With RPBE//r2SCAN+rVV10, we obtain for the reaction N(surface) + 3/2 Cl2(g) → 3 Cl(surface) + 1/2 N2(g) on rearranged form of bare β-Si3N4(0001), after replacing 0.7 N per nm² by 3 Cl each (1.50 nm² cell) (remark: not checked against measurements; a rebuilt layer, which a real surface needn't reach; its edge-sharing tetrahedra may be unusually reactive) a mean reaction energy (from zero up to this coverage) of -7.20 eV.